First-principles data

Calculations on ZrTa₂SiC₄ in R3m with HSE06 yield a density of states within about 0.2 eV of the Fermi level of 0.146 states/eV per atom.

With r2SCAN-L, we obtain for CuGa₂S₄ in P3̄m1 (cell parameters taken from CrGa₂S₄) a density of states within about 0.2 eV of the Fermi level of 0.445 states/eV per atom.

Calculations on PtCo₃B₂ in Fmm2 (cell parameters taken from NiCo₃B₂) with SOGGA yield a density of states within about 0.2 eV of the Fermi level of 1.064 states/eV per atom, a spin polarisation near the Fermi level of -49.96 % and a largest spin moment on one atom of 0.726 μB.

With v2-sregTM, we obtain for VSe in P63/mmc (-2.4% biaxial strain in the (10-10) plane) (remark: not the ground state) a density of states within about 0.2 eV of the Fermi level of 0.456 states/eV per atom, a mean Fermi velocity of 3.360 10⁵ m/s, a spin polarisation near the Fermi level of 16.79 % and a largest spin moment on one atom of 2.329 μB.

With HSEsol, we obtain for Ga₃AsSb₂ in Cm a density of states within about 0.2 eV of the Fermi level of 0.318 states/eV per atom.

Calculations on Y₂Pt₄In₃ in P3̄m1 with AM05 yield a density of states within about 0.2 eV of the Fermi level of 0.474 states/eV per atom.

With rMS-RPBEl, we obtain for Ta2SnTe6 in C2/m a density of states within about 0.2 eV of the Fermi level of 0.462 states/eV per atom.

Calculations on NbTiMoS₆ in P3m1 (ε_biax = +1% in the (0001) plane) with vdW-DF-C09 (remark: doubtful: the average over energy may be far from the value at the Fermi level itself, and can even change the other way) yield a density of states within about 0.2 eV of the Fermi level of 0.486 states/eV per atom.